Computed values

Task: estimate the HSE06+D3(BJ) result for a sheet of FeNiTe (P-3m1) (2 layers).
Answer: electronic density of states near the Fermi level (within about 0.2 eV) 0.327 states/eV per atom, spin polarisation near the Fermi level -29.42 % and maximum local spin moment 3.179 μ_B

Q: What does DFT-HSE06 give for the (001) Pt5Cu6Zn surface (Immm) (t_film = 11.4 Å) (remark: doubtful: it includes the strain energy of another functional's geometry)?
A: The γ_surf is 1.7 J/m^2.

Q: What does HSE03 give for VMo2CrN4 (P-6m2)?
A: The electronic density of states near the Fermi level (within about 0.4 eV) is 0.385 states/eV per atom.

Task: estimate the DFT-r2SCAN result for the (010) Na2AuCoO4 surface (Amm2) (t_film = 9.0 Å) (remark: not the ground state).
Answer: γ_surf 0.3 J/m^2